First-principles data

With r2SCAN, we obtain for hafnium-doped wurtzite AlN (6.25% of the cation sites) with 2.08% compensating cation vacancies (uniform switching path through layered-hexagonal, (0001) film, ε<sub>biax</sub> = +1%, one quasirandom Al<sub>44</sub>Hf<sub>3</sub>N<sub>48</sub> cell) (remark: not checked against measurements) a polarization switching barrier of 292.8 meV per formula unit, an end-point energy difference of the switching path (final minus initial) at fixed dopant arrangement of 2.1 meV per formula unit and a spontaneous polarisation along c, taken as half the switched charge of 123.4 μC cm⁻².

Calculations on wz-AlN with a cation-site Y concentration of 33.3% ((0001) film, -2% biaxial strain, one Al<sub>32</sub>Y<sub>16</sub>N<sub>48</sub> SQS, lowest-barrier unconstrained switching path found, 48 f.u.) with LDA (remark: not checked against measurements) yield a polarization switching barrier of 31.1 meV per formula unit.

With LDA, we obtain for wurtzite ZnO with Al on 12.5% of the cation sites and compensating vacancies on 6.25% of the cation sites (stress-free, one quasi-random Zn39Al6O48 cell, lowest unconstrained path found for polarization reversal in 48 formula units) (remark: not checked against measurements) a polarization switching barrier of 34.1 meV per formula unit.

Calculations on polar o-HfO<sub>2</sub> co-doped on the cation sublattice with Ca (6.25%) and Nb (12.5%) (zero stress, single Hf<sub>26</sub>Nb<sub>4</sub>Ca<sub>2</sub>O<sub>64</sub> SQS cell, homogeneous polarization switching with polar and spacer layers interchanged) with PBEsol (remark: not checked against measurements; another path to the same state is lower) yield a polarization switching barrier of 65.7 meV per formula unit.

With HSE06 on r²SCAN+rVV10 geometries, we obtain for Hf<sub>0.5</sub>Zr<sub>0.5</sub>O<sub>2</sub>:Ba (Pca2₁, 3.12% cation-site substitution, 1.56% of O sites vacant for charge balance) ((001) epitaxial film, biaxial strain of +1%, alloy modelled by one Zr<sub>16</sub>Hf<sub>15</sub>BaO<sub>63</sub> SQS, spatially uniform switching by oxygen transit through the metal planes, via Pbcm) (remark: not checked against measurements) a polarization switching barrier of 179.3 meV per formula unit.

Calculations on wurtzite ZnO alloyed with Li and Sc at 4.17% and 4.17% of the cation sites, respectively (zero stress, single Zn<sub>44</sub>Li<sub>2</sub>Sc<sub>2</sub>O<sub>48</sub> SQS, homogeneous polarization switching via the nonpolar h-BN-like phase) with PBEsol (remark: not checked against measurements) yield a polarization switching barrier of 94.1 meV per formula unit, an end-point energy difference of the switching path (final minus initial) at fixed dopant arrangement of -0.1 meV per formula unit and a spontaneous polarisation along c, taken as half the switched charge of 84.3 μC cm⁻².

Calculations on wurtzite GaN alloyed with Sr and Ge at 12.5% and 12.5% of the cation sites, respectively (zero stress, single Ga<sub>36</sub>Sr<sub>6</sub>Ge<sub>6</sub>N<sub>48</sub> SQS, homogeneous polarization switching via the nonpolar h-BN-like phase) with PBEsol (remark: not checked against measurements) yield a polarization switching barrier of 401.3 meV per formula unit, an end-point energy difference of the switching path (final minus initial) at fixed dopant arrangement of -5.5 meV per formula unit and a spontaneous polarisation along c, taken as half the switched charge of 125.7 μC cm⁻².

With LDA, we obtain for wurtzite Zn<sub>0.67</sub>Mg<sub>0.33</sub>O with 8.33% of the anions replaced by Se (σ = 0, Zn<sub>32</sub>Mg<sub>16</sub>O<sub>44</sub>Se<sub>4</sub> SQS (one configuration), homogeneous P reversal, wurtzite → h-BN-like → inverted wurtzite) (remark: not checked against measurements) a polarization switching barrier of 110.8 meV per formula unit, an end-point energy difference of the switching path (final minus initial) at fixed dopant arrangement of 8.1 meV per formula unit and a spontaneous polarisation along c, taken as half the switched charge of 80.8 μC cm⁻².

Calculations on wz-GaN with a cation-site Lu concentration of 33.3% (uniform switching path through layered-hexagonal, (0001) film, ε<sub>biax</sub> = -2%, one quasirandom Ga<sub>32</sub>Lu<sub>16</sub>N<sub>48</sub> cell) with HSE06 on r²SCAN+rVV10 geometries (remark: not checked against measurements) yield a polarization switching barrier of 447.0 meV per formula unit.

Calculations on wurtzite AlN with Sr on 8.33% of the cation sites and Ge on 8.33% of the cation sites (stress-free, one quasi-random Al40Sr4Ge4N48 cell, uniform polarization reversal through the layered hexagonal structure) with LDA (remark: not checked against measurements) yield a polarization switching barrier of 275.5 meV per formula unit, an end-point energy difference of the switching path (final minus initial) at fixed dopant arrangement of 5.2 meV per formula unit and a spontaneous polarisation along c, taken as half the switched charge of 131.6 μC cm⁻².

With r2SCAN, we obtain for lanthanum-doped wurtzite Zn<sub>0.67</sub>Mg<sub>0.33</sub>O (4.17% of the cation sites) with 2.08% compensating cation vacancies (zero stress, single Zn<sub>29</sub>Mg<sub>16</sub>La<sub>2</sub>O<sub>48</sub> SQS, homogeneous polarization switching via the nonpolar h-BN-like phase) (remark: not checked against measurements) a polarization switching barrier of 47.9 meV per formula unit, an end-point energy difference of the switching path (final minus initial) at fixed dopant arrangement of 1.0 meV per formula unit and a spontaneous polarisation along c, taken as half the switched charge of 73.5 μC cm⁻².

With PBEsol, we obtain for Pca21-phase ZrO<sub>2</sub> doped with 6.25% Al and 3.12% Si (cation-site basis) and containing 1.56% compensating O vacancies (O-site basis) (fully relaxed, one Zr<sub>29</sub>Al<sub>2</sub>SiO<sub>63</sub> SQS, lowest unconstrained polarization switching pathway found for 32 f.u.) (remark: not checked against measurements; the polar phase is strongly distorted) a polarization switching barrier of 69.6 meV per formula unit.

Calculations on Hf<sub>0.75</sub>Zr<sub>0.25</sub>O<sub>2</sub>:Y (Pca2₁, 12.5% cation-site substitution, 3.12% of O sites vacant for charge balance) (fully relaxed, one Hf<sub>21</sub>Zr<sub>7</sub>Y<sub>4</sub>O<sub>62</sub> SQS, uniform shift-across (SA) switching path through Pbcm, O passing through the cation planes) with r2SCAN (remark: not checked against measurements) yield a polarization switching barrier of 182.8 meV per formula unit, an end-point energy difference of the switching path (final minus initial) at fixed dopant arrangement of 20.8 meV per formula unit and a spontaneous polarisation along c, taken as half the switched charge of 70.6 μC cm⁻².

With r2SCAN, we obtain for wurtzite Al<sub>0.75</sub>Sc<sub>0.25</sub>N alloyed with Mg and Zr at 2.08% and 2.08% of the cation sites, respectively (fully relaxed, one Al<sub>34</sub>Sc<sub>12</sub>ZrMgN<sub>48</sub> SQS, lowest unconstrained polarization switching pathway found for 48 f.u.) (remark: not checked against measurements) a polarization switching barrier of 71.8 meV per formula unit.

With r²SCAN+rVV10, we obtain for HfO<sub>2</sub>:Y (Pca2₁, 6.25% cation-site substitution, 1.56% of O sites vacant for charge balance) ((111) film, +3% biaxial strain, one Hf<sub>30</sub>Y<sub>2</sub>O<sub>63</sub> SQS, lowest-barrier unconstrained switching path found, 32 f.u.) (remark: not checked against measurements) a polarization switching barrier of 21.0 meV per formula unit.

With HSE06 on r²SCAN+rVV10 geometries, we obtain for Pca2_1 HfO<sub>2</sub> with 12.5 cat.% La filling consecutive cation layers one by one along the a axis and compensating V_O on 3.12% of O sites (stress-free Hf<sub>28</sub>La<sub>4</sub>O<sub>62</sub> supercell, uniform polarization switching through the Pbcm phase, oxygen passing through the cation planes) (remark: not checked against measurements; includes an atom's hop to another site) a polarization switching barrier of 196.0 meV per formula unit.

Calculations on wurtzite GaN alloyed with Li and Zr at 8.33% and 16.7% of the cation sites, respectively (fully relaxed, one Ga<sub>36</sub>Zr<sub>8</sub>Li<sub>4</sub>N<sub>48</sub> SQS, lowest unconstrained polarization switching pathway found for 48 f.u.) with LDA (remark: not checked against measurements) yield a polarization switching barrier of 82.4 meV per formula unit.

With r²SCAN+rVV10, we obtain for wurtzite AlN alloyed with Zn and Si at 16.7% and 16.7% of the cation sites, respectively ((0001) film, 0% biaxial strain, one Al<sub>32</sub>Zn<sub>8</sub>Si<sub>8</sub>N<sub>48</sub> SQS, lowest-barrier unconstrained switching path found, 48 f.u.) (remark: not checked against measurements) a polarization switching barrier of 93.0 meV per formula unit.

Calculations on Ce-substituted Pca2₁ Hf<sub>0.5</sub>Zr<sub>0.5</sub>O<sub>2</sub>, 6.25% of cation sites ((001) epitaxial film, biaxial strain of +3%, alloy modelled by one Hf<sub>15</sub>Zr<sub>15</sub>Ce<sub>2</sub>O<sub>64</sub> SQS, spatially uniform switching by oxygen transit through the metal planes, via Pbcm) with r²SCAN+rVV10 (remark: not checked against measurements) yield a polarization switching barrier of 157.8 meV per formula unit, an end-point energy difference of the switching path (final minus initial) at fixed dopant arrangement of 0.2 meV per formula unit and a spontaneous polarisation along c, taken as half the switched charge of 74.6 μC cm⁻².

With r2SCAN, we obtain for HfO<sub>2</sub>:Be (Pca2₁, 3.12% cation-site substitution, 1.56% of O sites vacant for charge balance) ((001) thin film, in-plane biaxial strain 0%, one Hf<sub>31</sub>BeO<sub>63</sub> quasirandom supercell, homogeneous ferroelectric switching with the path passing through the tetragonal polymorph) (remark: not checked against measurements; the tetragonal structure is distorted) a polarization switching barrier of 51.4 meV per formula unit, an end-point energy difference of the switching path (final minus initial) at fixed dopant arrangement of 5.6 meV per formula unit and a spontaneous polarisation along c, taken as half the switched charge of 48.2 μC cm⁻².

Calculations on HfO<sub>2</sub>:Y (Pca2₁, 12.5% cation-site substitution, 3.12% of O sites vacant for charge balance) ((001)-oriented film at -2% epitaxial strain, biaxial, one Hf<sub>28</sub>Y<sub>4</sub>O<sub>62</sub> special quasirandom structure, uniform switching in which polar layers become spacers and vice versa) with r2SCAN (remark: not checked against measurements; includes an atom's hop to another site) yield a polarization switching barrier of 56.1 meV per formula unit, an end-point energy difference of the switching path (final minus initial) at fixed dopant arrangement of 40.8 meV per formula unit and a spontaneous polarisation along c, taken as half the switched charge of 45.7 μC cm⁻².

Calculations on wurtzite AlN with Mg on 12.5% of the cation sites and W on 4.17% of the cation sites (stress-free, one quasi-random Al40Mg6W2N48 cell, lowest unconstrained path found for polarization reversal in 48 formula units) with LDA (remark: not checked against measurements) yield a polarization switching barrier of 75.0 meV per formula unit.

Calculations on wurtzite AlN alloyed with Li and P at 12.5% and 12.5% of the cation sites, respectively (fully relaxed, one Al<sub>36</sub>Li<sub>6</sub>P<sub>6</sub>N<sub>48</sub> SQS, lowest unconstrained polarization switching pathway found for 48 f.u.) with LDA (remark: not checked against measurements) yield a polarization switching barrier of 47.9 meV per formula unit.

With r²SCAN+rVV10, we obtain for polar o-ZrO<sub>2</sub> co-doped on the cation sublattice with Ba (3.12%) and Mo (3.12%) (fully relaxed, one Zr<sub>30</sub>BaMoO<sub>64</sub> SQS, uniform shift-across (SA) switching path through Pbcm, O passing through the cation planes) (remark: not checked against measurements) a polarization switching barrier of 116.2 meV per formula unit, an end-point energy difference of the switching path (final minus initial) at fixed dopant arrangement of 1.1 meV per formula unit and a spontaneous polarisation along c, taken as half the switched charge of 67.4 μC cm⁻².